| crystal | symmetry | system | method | remark | result |
|---|---|---|---|---|---|
| InP | F-43m, cubic | under uniaxial tension along [210], all other stress components relaxed | RPBE | - | true tensile stress σ at ε = 30% 10.7 GPa |
| a-SiO2 with an OH site density of 4.1 sites/nm² | - | reaction O-[C3H9Si]* + MoCp2H2 → O-MoH(C5H5)2* + [C3H9Si]H (MoCp2H2 = bis(cyclopentadienyl)dihydridomolybdenum) at a full inhibitor layer of (dimethylamino)trimethylsilane (bound by SiMe3(NMe2) + H* → SiC3H9* + C2H7N; 2.8 per nm²), supercell area of 1.45 nm² | rev-vdW-DF2//r²SCAN+rVV10 | not checked against measurements; one patch of a glass that a learned potential made; the slab has a lower form | energy of the adsorbed products relative to the separated reactants 1.44 eV; overall reaction energy, separated reactants to separated products 0.78 eV |
| amorphous-phase InGaZnO4 | - | O atom (bonded to 1 In and 2 Ga; 2.96 Å from the defect) at an O vacancy holding two H (charge +2; as one H on metal and a hydroxyl; the missing O was bonded to 2 In and 1 Ga; nearest metals Ga at 1.8 Å, In at 2.1 Å, In at 3.0 Å, Ga at 3.7 Å and Ga at 3.7 Å) | HSE06 on r²SCAN geometries | such values missed their lab check; a learned potential made the glass | ¹⁷O quadrupolar coupling constant C_Q 5.43 MHz |
| molecular O2 trapped interstitially in an amorphous In/Ga/Zn oxide, In:Ga:Zn = 3:1:2 | - | next to a cavity, relaxed structure at charge 0: triplet O2 bound to In through one O at 2.59 Å, second O not metal-bound | DFT-r2SCAN | a learned potential made the glass; not checked against measurements, and a related check on crystals missed; one site in one model | trap depth Ec − Et (0/-2) 0.12 eV; trap depth Ec − Et (0/-1) 0.19 eV; trap depth Ec − Et (-1/-2) 0.04 eV |